compound & space group & theory & result \\
\hline
AgH$_2$PS$_4$ & No. 1 & r²SCAN & average volume per atom 20.5 A^3/atom \\
C$_{12}$H$_{15}$N$_3$O & No. 2 & r2SCAN+rVV10 & ⟨V$_{Bader}$⟩(C) 9.4 Å³; ⟨V$_{Bader}$⟩(H) 6.2 Å³; ⟨V$_{Bader}$⟩(O) 16.9 Å³; ⟨V$_{Bader}$⟩(N) 13.3 Å³ \\
SbClF10 & Pbcm & r2SCAN+rVV10 & ΔH$_f$ -1.60 eV atom⁻¹ \\
Ir$_4$Sc$_3$Ta & No. 139 & r²SCAN & bare intraband plasma frequency ħω_p 5.43 eV; smallest principal Drude plasma energy ħω_p 2.58 eV; energy of the lowest-lying plasmon 13.22 eV; Q$_{LSP}$ (−ε′/ε″) at 633 nm 0.12; total solar absorptance of an opaque surface 41 %; luminous transmittance of a 10 nm thick film 34 % \\